## K2PdF3Br(010) (No. 38), 14.8 Å thick film
hybrid DFT (HSE06) results
average nearest-neighbor distance: 2.238 Å
geometric slab thickness excluding atomic radii: 13.89 Å
closest atom–atom distance: 1.955 Å